- TaVSe5 (I4mm): PET-OMAD-S (machine-learned potential) lowest Γ-point phonon frequency excluding acoustic modes (imaginary reported as negative) -25.68 cm^-1
- cubic lead zirconate: PET-OMAD-S (machine-learned potential) lowest Γ-point phonon frequency excluding acoustic modes (imaginary reported as negative) -140.7 cm^-1
- ZrSnC₂ (P4̄m2, no. 115): PBEsol lowest Γ-point phonon frequency excluding acoustic modes (imaginary reported as negative) 134.4 cm^-1
- BeNiO₂ (P3m1, no. 156): SevenNet-0 (machine-learned potential) lowest Γ-point phonon frequency excluding acoustic modes (imaginary reported as negative) 129.3 cm^-1